Simulation summary

wurtzite-structure AlN containing 25 at.% calcium and 25 at.% tin relative to total cations (stress-free, one quasi-random Al24Ca12Sn12N48 cell, single domain) was studied in r2SCAN (remark: the same calculation in r2SCAN+rVV10 missed its lab check), where its piezoelectric constant d33 equals 11.6 pm/V, its piezoelectric constant d31 equals -5.0 pm/V, its piezoelectric constant d15 equals -5.2 pm/V and its piezoelectric constant d33,f of a clamped film (along c) equals 7.07 pm/V.

The silver-sodium pair (Ag_Zn–Na_Zn) in sphalerite (SZn) (in its lowest form at each charge) was studied in HSE06 (remark: the pair may not be bound; not checked against measurements), where its lowest principal value of the elastic dipole (positive if it expands the crystal) (charge -2, Fermi level at the valence band top) equals 8.2 eV, its middle principal value of the elastic dipole (positive if it expands the crystal) (charge -2, Fermi level at the valence band top) equals 10.0 eV and its highest principal value of the elastic dipole (positive if it expands the crystal) (charge -2, Fermi level at the valence band top) equals 10.2 eV.

Within CCSD(T)//ωB97X-D3(BJ), the gas-phase dissociative ionization e⁻ + AlMe2(StBu) → AlMe(StBu)⁺ + CH3 + 2 e⁻ (remark: not checked against measurements) is found to have a thermochemical threshold energy at 0 K of 9.54 eV.

the gas-phase dissociative ionization e⁻ + Fe(CO)4(N2) → Fe(CO)4 + N2⁺ + 2 e⁻ was studied in ωB97M-V//ωB97X-D3(BJ) (remark: the double hybrid and the other functionals disagree; a ground state's spin is unsure), where its thermochemical threshold energy at 0 K equals 16.32 eV.

Within harmonic transition-state theory on RPBE//rev-vdW-DF2, acetylacetone dissociation (Hacac* → acac* + H*) on Rh(100) (Hacac: acetylacetone (enol), acac: acetylacetonate) is found to have a log10 of the forward rate constant in s⁻¹ (200 °C) of 5.4, a log10 of the forward rate constant in s⁻¹ (300 °C) of 6.9, a log10 of the forward rate constant in s⁻¹ (400 °C) of 7.9, a log10 of the backward rate constant in s⁻¹ (300 °C, per site at unit coverages) of 5.0 and a log10 of the reaction probability per collision from the gas (300 °C) of -10.6.

Within r2SCAN molecular dynamics, one impact of a neutral 25 eV Ar atom on α-Al2O3(0001) covered by 15.3 bridging OH groups per nm² (incident along the normal, on a line that passes 1.44 Å from H 0.8 Å above the top and 0.95 Å from O at the top, slab at 0 K, depths below the host's highest atom, negative above it) (remark: one trajectory, not a mean) is found to have a depth of the projectile (at 37.4 fs) of -0.25 Å, a depth of the projectile (at 52.4 fs) of 0.35 Å, a depth of the projectile (at 128 fs) of 0.21 Å, a depth of the projectile (at 168.7 fs) of -1.02 Å, a depth of the projectile (at 197 fs) of -2.23 Å and a depth of the projectile (at 224.6 fs) of -3.52 Å.

Within r2SCAN+rVV10, the band of the twist of NH2 bonded to Mo and N (mixed with the rock of NH2 bonded to Mo and N; one mode per cell) at the reacting site after the step N2H4 → NHNH2* + H* (N2H4 dissociates at a bond to H) on Mo(110) with O occupying threefold hollows at half-monolayer coverage, (2×1) (1.1 nm² cell) (remark: such values missed their lab check in r2SCAN+rVV10; the product may have lower forms) is found to have a harmonic wavenumber of 1246 cm-1 and a harmonic wavenumber with D in place of H of 948 cm-1.

Within HSE06-D3(BJ)//r2SCAN+rVV10, the reaction PH3(g) → PH2* + H* (dissociative adsorption; PH2 goes to the Al atom and H to the N atom) at two bonded surface atoms (bare Al and bare N) on clean AlN(10-10) surface (1.23 nm² cell) (remark: its k-points omit Γ, so the gap may be too wide) is found to have a calculated gap of the thin slab with its surface states (before the step) of 4.16 eV, a highest occupied level of the slab (before the step, relative to vacuum) of -6.33 eV, a lowest unoccupied level of the slab (before the step, relative to vacuum) of -2.16 eV, a calculated gap of the thin slab with its surface states (at the transition state) of 3.85 eV and a calculated gap of the thin slab with its surface states (with the products adsorbed) of 3.78 eV.

Co substituting for Ni at the Σ7 (321)[-111] symmetric tilt grain boundary in CsCl-type NiAl (most stable site, one solute atom per 0.92 nm²) was studied in r2SCAN, where its shortest Co-Al distance from the solute equals 2.38 Å, its shortest Co-Ni distance from the solute equals 2.79 Å, its Bader charge of the Co solute equals -2.12 e, its Hirshfeld magnetic moment of the Co solute equals 0.98 μB and its Voronoi volume of the Co solute equals 11.6 Å³.

Within PBEsol, the band of the symmetric Mo-F stretch of F bonded to Mo (one mode per cell) at the reacting site after the step O-MoF5* + H2O → O-MoF4(OH)* + HF (earlier: MoF6 binds at O-H and loses F as HF) on OH-covered monoclinic HfO2(-111) (2.3 terminal OH nm⁻², 2.3 bridging OH nm⁻²) (1.3 nm² cell) (remark: not checked against measurements; other bonds also changed, which the equation doesn't show; the product may have lower forms) is found to have an infrared intensity (per cell, field normal to the surface) of 76 km/mol.

Within r2SCAN+rVV10, a C atom (bonded to 2 C and 2 Co) of intact adsorbed dicobalt hexacarbonyl tert-butylacetylene on pristine (-111) facet of m-ZrO2 (coverage 0.75 per nm²) (remark: at best metastable, as a reacted form is lower) is found to have a shortest bond length C-C of 1.34 Å, a longest bond length C-C of 1.50 Å, a shortest bond length C-Co of 1.93 Å, a longest bond length C-Co of 2.03 Å and a height above the adsorbate-free surface's top heavy atom of 4.1 Å.

Within HSE06, the hafnium-vacancy pair (Hf_Ga–v_Ga) in monoclinic Ga2O3 (on the Ga site with 4 O neighbours at a mean 1.84 Å and the Ga site with 4 O neighbours at a mean 1.84 Å, net spin 2 μB at charge +2 and 1 μB at charge +1) (remark: one charge is never the lowest (negative U); the pair isn't bound at some charges; the carrier changes its orbital on the way; one vibration describes it poorly; from an extrapolated curve; such barriers missed their lab check, and real ones can be far lower) is found to have a classical capture barrier from the configuration-coordinate curves (electron capture at charge +2) of 0.03 eV.

Within HSE06-D3(BJ)//r2SCAN+rVV10, the ligand transfer O* + SiF4 → O-SiF3* + F*, which hands F to a top Zn atom (originally bonded to 3 O) on clean (10-10) facet of wurtzite-structure ZnO (1.34 nm² cell) (remark: not checked against measurements; a higher saddle may lie on the way; the saddle covers only a later part of the step; the saddle covers only part of the step) is found to have a reverse barrier of 0.01 eV.

Within r2SCAN, the (100) surface of TiSi in Pnma (FeB-type structure, axes b < c < a, 19.5 Å slab, relaxed in the 1×1 cell, cut between atomic planes 0.96 Å apart, with Ti outermost on both sides, for the Ti atom 1.94 Å below the outermost atom) (remark: r2SCAN probably overstates the clean faces' magnetism) is found to have an outward displacement from the bulk site of 0.00 Å, a lateral displacement from the bulk site of 0.03 Å, a Bader charge of 1.18 e and a shortest Ti-Si distance of 2.573 Å.

the aqueous etch step in which H2O, aided by the F⁻ ion, breaks the Si-O bond of the SiO2 model cluster Si(OSiH3)3-OH (3 further explicit waters, etchant at 1 mol/L, associative path) was studied in ωB97M-V/SMD//B3LYP-D4 (remark: this method missed its lab check), where its Gibbs energy of the product complex relative to the separated reactants (25 °C) equals 21.5 kJ/mol.

atomic N adsorbed on Ir(111) precovered with 2.5 Me-amd per nm² (1.61 nm² cell, Me-amd: N,N'-dimethylacetamidinate) was studied in RPBE//rev-vdW-DF2 (remark: the same calculation in rev-vdW-DF2 missed its lab check on clean surfaces), where its formation energy (against NH3(g) and H2(g)) equals 0.73 eV.

Within transition-state theory with Eckart tunneling on ωB97M-V//ωB97X-D3(BJ), the gas-phase abstraction Rh(EtCp)(CO)2 + CH3 → Rh(cyclo[C(CH2CH2)CHCHCHCH])(CO)2 + CH4 (remark: not checked against measurements) is found to have a log10 of the reaction probability per collision (100 °C, high-pressure limit) of -11.1, a log10 of the reaction probability per collision (200 °C, high-pressure limit) of -9.9, a log10 of the reaction probability per collision (300 °C, high-pressure limit) of -9.0 and a log10 of the reaction probability per collision (400 °C, high-pressure limit) of -8.4.

Al on Si's site next to F on O's site in α-quartz SiO2 in P3221 (in its lowest form at each charge) was studied in r2SCAN (remark: the pair may not be bound; not checked against measurements), where its lowest principal value of the elastic dipole (positive if it expands the crystal) (charge -2, Fermi level at the valence band top) equals -2.2 eV, its middle principal value of the elastic dipole (positive if it expands the crystal) (charge -2, Fermi level at the valence band top) equals 3.5 eV and its highest principal value of the elastic dipole (positive if it expands the crystal) (charge -2, Fermi level at the valence band top) equals 5.9 eV.

a single Bi adatom at a square-microfacet (A-type) step on the Ti(0001) surface was studied in transition-state theory on PBEsol (remark: the same calculation in r2SCAN+rVV10 missed its lab check on barriers; the prefactor is assumed, and may be tenfold off; only a scale, as the barrier is under 3 kT), where its rate per path of descending the step by exchange (100 °C) equals 7e+10 s⁻¹, its rate per path of descending the step by exchange (250 °C) equals 1.4e+11 s⁻¹ and its rate per path of descending the step by exchange (400 °C) equals 2.1e+11 s⁻¹.

Within RPBE, B at the Σ19 (331)[1-10] symmetric tilt grain boundary in fcc Cu (one solute atom per 1.11 nm²) (remark: the same calculation in r2SCAN missed its lab check) is found to have a segregation energy from an interstitial site in bulk Cu (negative if bound) (most stable site) of -1.29 eV.

Within PBEsol, the band of the rock of CH3 bonded to Si (mixed with the Si-O stretch of OH bonded to Si; the highest in wavenumber of 3 such; 3 modes per cell) at the reacting site after the step O-H* + SiMe3(NMe2) → O-SiMe3* + HNMe2 on 4H-SiC(0001), with one OH on each top Si atom (1.0 nm² cell) (remark: an idealized termination; the product may have lower forms) is found to have a harmonic wavenumber (intensity-weighted mean) of 819 cm-1.

Within G0W0@ωB97X-D3(BJ)//ωB97X-D3(BJ), gaseous Hf(NCO)2 (name: bis(isocyanato)hafnium) (remark: not checked against measurements) is found to have a binding energy of occupied level 1 (counted from the highest, with levels of like energy grouped) of 7.5 eV, a binding energy of occupied level 2 (counted from the highest, with levels of like energy grouped) of 11.4 eV, a binding energy of occupied level 3 (counted from the highest, with levels of like energy grouped) of 11.7 eV, a binding energy of occupied level 4 (counted from the highest, with levels of like energy grouped) of 15.5 eV, a binding energy of occupied level 5 (counted from the highest, with levels of like energy grouped) of 16.1 eV and a binding energy of occupied level 6 (counted from the highest, with levels of like energy grouped) of 17.1 eV.

the aqueous conversion of [Ba(C4H5O6)(H2O)8]⁺ (tricapped trigonal prismatic, singlet, ligand bound by 1 carboxyl O, protonated at alcohol O ×2 and carboxyl O) to [Ba(C4H5O6)(H2O)6]⁺ (tricapped trigonal prismatic, singlet, ligand bound by 2 alcohol OH and 1 carboxyl O, protonated at carboxyl O and coordinated alcohol O ×2) (balanced by liquid water; ligand, in any protonation state: L-tartrate) was studied in PBE0-D3(BJ)/SMD//B3LYP-D4 with no outer waters (remark: not checked against measurements), where its standard Gibbs energy change at 25 °C equals 9.3 kJ/mol.

the cleavage of the Y–O bond by aqueous F⁻ in the Y(OH)2(H2O)-OY(OH)2(H2O) cluster model of Y2O3 (3 further explicit waters, etchant at 1 mol/L, a path on which the metal first binds the new group) was studied in ωB97M-V/SMD//B3LYP-D4 (remark: this method missed its lab check; in ωB97M-V/SMD it lies below a neighboring minimum, so is no barrier from that side; includes the metal's uptake of water; the metal may hold too few waters; forms with a further bridge, which can be much lower, were left out), where its Gibbs energy of the second transition state relative to the separated reactants (Y-O breaks and H transfer, 25 °C) equals -49.6 kJ/mol.

Within ωB97M-V/SMD//B3LYP-D4 with no outer waters, Ru(C3H4N2)2(OH)(H2O)3²⁺ (aq) (octahedral, doublet, ligand bound by 2 ring N, protonated at ring N ×2; ligand, in any protonation state: imidazole) is found to have a HOMO energy of -9.079 eV, a LUMO energy (may be a diffuse state) of -0.711 eV, a continuum solvation energy of -776.2 kJ/mol and a dipole moment (about the center of mass) of 3.13 D.

a single Ge-for-Ni substitution 5.0 Å under the mixed Ni–Si termination of NiSi(010) (axes b < a < c) was studied in rev-vdW-DF2, where its height of Ge above the clean surface's top atoms equals -4.90 Å, its displacement of Ge from the lattice site equals 0.10 Å, its distance from Ge to the nearest Si equals 2.46 Å, its distance from Ge to the nearest Ni equals 2.61 Å, its Bader charge of Ge equals -0.13 e and its largest displacement of a host atom equals 0.27 Å.

Within HSE06 on r2SCAN geometries, InAlP2 (space group P-4m2) in which Si replaces 6.25% of the Al atoms (6.8×10²⁰ cm⁻³) (ordered alloy, periodic array of neutral dopants, at the undoped r2SCAN lattice, no spin-orbit coupling) (remark: this method missed its lab check; the sampled k-points may miss some valleys) is found to have a Fermi level above the valence band edge of 2.483 eV, an optical effective mass of the electrons of 0.454 m_e and a unscreened plasma energy of 1.44 eV.

Within r2SCAN, the nitrogen-silicon pair (N_O–Si_Al) in rhombohedral AlLaO3 (charge +4, C1 symmetry, local vibrational mode: the 5th highest of 5 found about its light atoms) (remark: its lab check passed, but had no case like this) is found to have an isotope shift of the harmonic wavenumber (³⁰Si in place of ²⁸Si at the defect's Si) of -2.4 cm-1 and an isotope shift of the harmonic wavenumber (¹⁵N in place of ¹⁴N at the defect's N) of -13.2 cm-1.

Within transition-state theory with Eckart tunneling on r2SCAN-D4//ωB97X-D3(BJ), BH2Br + SiH4 → BH3 + SiH3Br (gas-phase ligand exchange) (remark: not checked against measurements) is found to have a log10 of the rate constant in cm³ molecule⁻¹ s⁻¹ (100 °C, high-pressure limit) of -18.6, a log10 of the rate constant in cm³ molecule⁻¹ s⁻¹ (200 °C, high-pressure limit) of -17.4, a log10 of the rate constant in cm³ molecule⁻¹ s⁻¹ (300 °C, high-pressure limit) of -16.5 and a log10 of the rate constant in cm³ molecule⁻¹ s⁻¹ (400 °C, high-pressure limit) of -15.9.

Within ωB97M-V//ωB97X-D3(BJ), the gas-phase dissociation CoCp(C2Me2)(CO) → CoCp(C2Me2) + CO (C2Me2: 2-butyne) (remark: not checked against measurements; the double hybrid and the other functionals disagree; a ground state's spin is unsure) is found to have a bond dissociation energy at 0 K of 0.56 eV.

Mn substituting for Cu at the coincidence interface of Al-terminated θ-CuAl2(001) with Ti(0001) (one solute atom per 1.08 nm², matched at 3:15 surface cells, rotated by 15°, Ti strained by 0.1% and -3.6%) was studied in r2SCAN (remark: not checked against measurements; an idealized interface, with no sites tried inside the Ti; the partner has distorted; the host has moments that may be an artifact; the interface was relaxed in a higher electronic state), where its segregation energy from a substitutional site in bulk CuAl2 (negative if bound) (most stable site) equals -0.30 eV.

Within HSE06-D3(BJ) on r2SCAN+rVV10 geometries, one Se guest atom on suspended monolayer graphene with a V2 vacancy in which the 4 rim carbons are replaced by O (remark: barely checked against measurements) is found to have a binding energy (at its deepest site, against the free atom, positive if bound) of 1.29 eV.